Computed values

1. hydroxylated α-cristobalite SiO₂(101) (single silanols, 4.9 OH/nm²), band of the bend of SiH bonded to two N and O (the higher in wavenumber of 2 such; one mode per cell) at the reacting site after the step O-SiMe3* + SiH(NMe2)3 → O-SiH(NMe2)2* + SiMe3(NMe2) (earlier: SiMe3(NMe2) binds at O-H and loses NMe2 as HNMe2), 1.6 nm² per periodic cell: rev-vdW-DF2 (remark: not checked against measurements; the product may have lower forms) infrared intensity (per cell, field normal to the surface) 5.9 km/mol